First-principles data

1. Ba3CaLa2Nb2O12 (space group Pm): HSE06 average distance from Ba to its 5 nearest neighbors 2.718 Å, average distance from Ca to its 5 nearest neighbors 2.503 Å